{"compound": "NiFe2MnB2", "space_group": "Fmm2", "system": "+1.8% shear strain between [100] and [010]", "method": "DFT (PBEsol)", "net magnetic moment μ [μ_B/atom]": 0.9}
{"compound": "PdRuGe", "space_group": "P4/nmm", "method": "PET-OMat-S (machine-learned potential)", "lowest optical-branch frequency at the BZ center (negative for an imaginary mode) [cm⁻¹]": 54.60}
{"compound": "MgAg", "space_group": "Pm-3m", "method": "rev-vdW-DF2", "remark": "without LO-TO splitting", "maximum zone-center phonon frequency (no LO-TO splitting) [cm⁻¹]": 203}
{"compound": "titanium aluminide", "space_group": "P2/m", "method": "DFT (PBEsol)", "density of states N(E) averaged over approximately EF ± 0.2 eV [states/eV per atom]": 0.709}
{"compound": "Ni3PdCo2Fe2", "space_group": "Pmm2", "method": "PW91", "density of states N(E) averaged over approximately EF ± 0.2 eV [states/eV per atom]": 0.730, "spin polarization near EF [%]": -56.13, "largest local spin magnetic moment μ_spin [Bohr magnetons]": 2.887}
{"compound": "AgCsO", "space_group": "I4/mmm", "method": "PBE+D4", "remark": "doubtful", "direction-averaged hole mass mh (harmonic mean) [mₑ]": 2.736}
{"compound": "CdY2Se4", "space_group": "P3m1", "system": "at 1 GPa", "method": "DFT (PBEsol)", "a-axis length [Å]": 4.629, "lattice parameter c [Å]": 12.06, "density ρ [g cm⁻³]": 4.495, "mean nearest-neighbour (NN) spacing [Å]": 2.622, "shortest bond length from Se to its first coordination sphere [Å]": 2.477, "largest Se–ligand distance in the first coordination shell [Å]": 2.881}
{"compound": "ScMoC2", "space_group": "P63/mmc", "method": "PET-OMat-S (machine-learned potential)", "bulk elastic modulus [GPa]": 220}
{"compound": "AlInN2", "space_group": "P3m1", "method": "PBE0", "theoretical bandgap [eV]": 2.5, "lab value": "Al0.5In0.5N (alloy, wurtzite, P63mc): optical gap 2.56 eV (film, sputtered on sapphire, degenerate n-type 10^20-10^21 cm-3, Burstein-Moss shifted)"}
{"compound": "VNb3TaN5", "space_group": "Cm", "method": "DFT (r2SCAN)", "average volume per atom [Å^3/atom]": 10}
{"compound": "GaInSSe", "space_group": "Pm", "system": "+1.5% uniaxial strain along [100]", "method": "DFT (LDA)", "direction-averaged hole mass mh (harmonic mean) [mₑ]": 0.138}
{"compound": "rhombohedral rubidium germanium iodide", "space_group": "R3m", "method": "DFT (r2SCAN)", "density ρ [g cm⁻³]": 4.128, "mean nearest-neighbour (NN) spacing [Å]": 3.009, "a-axis length [Å]": 8.335, "lattice parameter c [Å]": 10.81, "mean Rb-site bond distance (CN = 12) [Å]": 4.262}
{"compound": "water", "space_group": "P4_2nm", "system": "+3.6% uniaxial strain along [001], other dimensions held", "method": "r²SCAN+D3(BJ)", "electron effective mass m* [mₑ]": 0.45}
{"compound": "scandium aluminate", "space_group": "R32", "system": "+1.5% biaxial strain in the (10-10) plane, other dimensions held", "method": "DFT (PBE)", "mean nearest-neighbour (NN) spacing [Å]": 1.983, "shortest bond length from Sc to its first coordination sphere [Å]": 2.039, "largest Sc–ligand distance in the first coordination shell [Å]": 2.249}
{"compound": "Ge2ZrSiO6", "space_group": "P4/mmm", "method": "DFT (PBEsol)", "electron effective mass m* [mₑ]": 0.22}
{"compound": "AlGa2In2Sb5", "space_group": "C222_1", "method": "PET-OMAD-S (machine-learned potential)", "speed of sound (longitudinal, polycrystalline) [km s⁻¹]": 3.731, "polycrystalline transverse sound velocity [km s⁻¹]": 2.075, "ΘD (elastic) [K]": 219.0}